crystal	symmetry	method	ε2 at 0.5 eV excluding the intraband (Drude) term	ε2 at 0.75 eV excluding the intraband (Drude) term	ε2 at 1 eV excluding the intraband (Drude) term	ε2 at 1.25 eV excluding the intraband (Drude) term	ε2 at 1.5 eV excluding the intraband (Drude) term	ε2 at 2 eV excluding the intraband (Drude) term
Pt2Mg2Y	#139	r²SCAN	64	57	27	16	12	13